Calculated properties

titanium indium carbide Ti<sub>2</sub>InC (R3m, No. 160) | HSE06 | lowest Γ-point phonon frequency excluding acoustic modes (imaginary reported as negative) 94.87 cm^-1